Simulation summary

At the GGA-PBEsol level, NbRh5 in Cmmm (-1.2% biaxial strain in the (001) plane) shows a lowest optical phonon at the zone centre (negative if imaginary) of 151.6 cm⁻¹.
At the r²SCAN level, ordered Ga0.6Al0.4P0.2As0.8 in R3m, rhombohedral (ε_[11-20] = -0.8%, uniaxial) shows a volume of 22.2 Å³ per atom.
According to GW (G0W0@PBEsol), TlCdAsCl6 in P312 (on the lattice of TlCdSbCl6) has a calculated band gap of 4.63 eV.
According to GGA-PBEsol, Ba2PtSe in P4/mmm has an elastic Debye temperature of 181.6 K.